First-principles data

high-temperature tetragonal NbPO5, (100)-oriented surface, d_slab = 12.9 Å by PBEsol -> calculated lowest direct band-gap energy E_dir 2.616 eV
SnSi2Ge (space group Fmm2) by r²SCAN -> Debye temperature from elastic constants 349.2 K
monoclinic TiGe2O6 (space group C2) by PBE0 -> calculated Eg 6.75 eV
Pb5S3Te2 (space group R-3m), (11-20) surface, 8.6 Å film by LDA -> conduction band minimum below the vacuum level 3.75 eV
ZrCo2 (space group Fd-3m), neutral Co vacancy, 24-atom cell, Zr-rich by SevenNet-l3i5 (machine-learned potential) -> formation energy E_f 1.47 eV
monoclinic NiCoSi2 (space group P2_1), (001)-oriented surface, d_slab = 13.3 Å by AM05 -> electronic DOS in a window of about ±0.2 eV centered on the Fermi energy 0.471 states/eV per atom
rhombohedral Al2NP (space group R3m), (11-20)-oriented surface, d_slab = 8.6 Å by PBE+D3(BJ) -> calculated lowest direct band-gap energy E_dir 0.976 eV
hexagonal MoN (space group P6_3/mmc), point defect V_{Mo}[0] (site 1 of 2), periodic cell with 32 atoms by r²SCAN -> electronic DOS in a window of about ±0.4 eV centered on the Fermi energy 0.357 states/eV per atom
orthorhombic VTa4C5 (space group Immm), (010)-oriented surface, d_slab = 6.6 Å by PBE -> calculated Eg 0.00 eV
rock-salt BaTe (space group Fm-3m) by revPBE+D3(BJ) -> calculated Eg 1.72 eV
tetragonal Sn2Ag (space group I4/mmm), (110)-oriented surface, d_slab = 11.4 Å by PBEsol -> workfunction 4.34 eV
In4AlAs5 (space group I-4m2) by PET-OMat-S+D3(BJ) (machine-learned potential) (remark: without LO-TO splitting) -> highest-frequency Γ mode without LO–TO splitting 341 cm⁻¹
zircon-type YPO4, point defect F_{O}, sublattice concentration 1/24 by SevenNet-0+D3(BJ) (machine-learned potential) -> substitutional energy 1.47 eV
trigonal SnTi2HfO8 (space group P3m1) by HSE06 -> calculated Eg 5.37 eV
CrI2Cl, sheet by HSE06 -> conduction band minimum below the vacuum level 4.82 eV
tetragonal RhLaGe3 (space group I4mm), (100)-oriented surface, d_slab = 4.4 Å by MACE-MPA-0 (machine-learned potential) -> surface energy 0.89 J m⁻²
cubic Cd2KCsCl6 (space group Fm-3m) by MACE-MPA-0 (machine-learned potential) (remark: doubtful: the cell and its end members may not have kept one structure) -> energy of mixing ΔE_mix (reference states: CsCdCl3 and KCdCl3, both in space group Pm-3m) 0.395 meV/atom
PtCu2 (space group P21/m), (010) surface, 4.0 Å film by MEAM (force field) -> surface energy 1.71 J m⁻²
trigonal NaK3TeSeO8 (space group P3m1) by LDA (remark: doubtful: it includes the strain energy of another functional's geometry) -> enthalpy of formation -1.63 eV atom⁻¹
TiTaSi4 (space group C2), Zr substituting for Ti, 1 in 5 by PBEsol -> electronic DOS in a window of about ±0.4 eV centered on the Fermi energy 0.419 states/eV per atom
orthorhombic PtRu2 (space group Immm), point defect V_{Pt}[0], ruthenium-rich, 27 atoms/cell by PBE (remark: doubtful: it includes the strain energy of another functional's geometry) -> formation energy E_f 2.10 eV
monoclinic Zn2CdO3 (space group P2_1), point defect Ni_{Zn} (site 2 of 2), sublattice concentration 1/8 by r²SCAN -> a-axis lattice constant 3.364 Å, b-axis length 5.301 Å, lattice constant c 8.976 Å, mean distance between the dopant and its 4 nearest neighbours 1.974 Å, volumetric strain based on volume per atom -0.203 %
hexagonal Ag2O, point defect Pb_{Ag}, sublattice concentration 1/18 by r2SCAN+D3(BJ) (remark: doubtful: it includes the strain energy of another functional's geometry) -> substitutional energy -2.25 eV
WGeSi (space group I4mm), Sb substituting for Ge, 20% Sb by revPBE -> electronic DOS in a window of about ±0.4 eV centered on the Fermi energy 0.218 states/eV per atom
NbWSi4 (space group Cmmm), (100) surface, 9.1 Å film by PBEsol -> calculated Eg 0.00 eV
rhombohedral LuKF4 (space group R-3m) by PET-MAD-S 1.6 (machine-learned potential) -> enthalpy of formation -3.97 eV atom⁻¹
trigonal Al3Pt2 (space group P-3m1), point defect Ga_{Al} (6-fold site), sublattice concentration 1/18 by SevenNet-0 (machine-learned potential) -> substitutional energy 0.68 eV
monoclinic InCuF4 (space group C2/m) by PBE+U+D3(BJ) (remark: doubtful) -> lowest q = 0 optical phonon frequency ν_opt (minus sign if imaginary) -26.61 cm⁻¹
trigonal PtS2 (space group P-3m1), free-standing 2D crystal, 2-layer slab by PBE+D3(BJ) (remark: doubtful) -> electron effective mass m* 0.36 m_e
Cd3F2Br4 (space group I4/mmm) by r²SCAN -> static relative permittivity 13.5
rhombohedral Al3In2Sb5 (space group R3m) by HSE06+D3(BJ)-ATM -> calculated Eg 1.04 eV
orthorhombic CoFe3 (space group Immm), (010)-oriented surface, d_slab = 7.9 Å by PBEsol -> calculated Eg 0.00 eV